Simulation summary

At the HSE06 hybrid DFT level, a Ga vacancy near the interface of Al2O3 on GaN(0001) (1.6 Å into the GaN from interface 2, the N face, (000-1), of GaN against Al2O3, at a site bonded to 4 N) (remark: one site in one model; a metastable level; the defect moves or rebonds away from this site; this method missed its lab check; includes rebonding) shows a vertical level above valence band of GaN (charge +2 to +1) of 2.97 eV, a relaxation energy after the vertical transition (charge +2 to +1) of 1.09 eV, a vertical level above valence band of GaN (charge +1 to +2) of 0.14 eV, a relaxation energy after the vertical transition (charge +1 to +2) of 1.74 eV and a mass-weighted displacement ΔQ between the charge states (+2/+1) of 11.3 amu^½ Å.
According to HSE06 hybrid DFT, an N dangling bond (backed by three Ga) near the interface of SiO2 on the polar faces of GaN (depth 1.1 Å in the GaN, N-polar (000-1) face against SiO2, interface 2) (remark: one site in one model; this method failed its lab check on Si and SiC) has a vertical level above valence band of GaN (charge 0 to -1) of 2.51 eV, a relaxation energy after the vertical transition (charge 0 to -1) of 0.79 eV, a vertical level above valence band of GaN (charge -1 to 0) of 0.97 eV, a relaxation energy after the vertical transition (charge -1 to 0) of 0.74 eV and a mass-weighted displacement ΔQ between the charge states (0/-1) of 2.3 amu^½ Å.
At the HSE06 hybrid DFT level, near-interface Ga vacancy in a pseudomorphic Al0.5Ga0.5N/GaN(0001) heterostructure (6.0 Å into the Al0.5Ga0.5N from interface 2, the N-face (000-1) of GaN against Al0.5Ga0.5N, site bonded to 4 N) (remark: one site in one model; one charge is only metastable; the defect moves or rebonds away from this site; includes a wider rearrangement of the stack; not converged with the cell's size; this method missed its lab check; includes rebonding) shows a vertical level above valence band of GaN (charge +4 to +3) of 0.61 eV, a relaxation energy after the vertical transition (charge +4 to +3) of 0.78 eV and a mass-weighted displacement ΔQ between the charge states (+4/+3) of 12.9 amu^½ Å.